Simulation summary

WC run on La3Y2Si2O12 (#12) (remark: doubtful: it includes the strain energy of another functional's geometry) finished: mixing enthalpy with respect to C2/m Y5Si2O12 and C2/m La5Si2O12 = 2.920 meV/atom
DFT-r2SCAN run on La4YSi2O12 (#8) (remark: doubtful: the cell and its end members may not have kept one structure) finished: mixing enthalpy with respect to C2/m Y5Si2O12 and C2/m La5Si2O12 = 3.691 meV/atom